Calculated properties

Within DFT-PBEsol, ordered Ge0.25Si0.75 (Cm) (ε_biax = -3% in the (001) plane) is found to have a mean in-plane stress, positive in tension of -6.798 GPa.
Within BLYP, Sn2GeSeTe2 (P-3m1) (-0.8% biaxial strain in the (0001) plane) is found to have a mean in-plane stress, positive in tension of -0.565 GPa.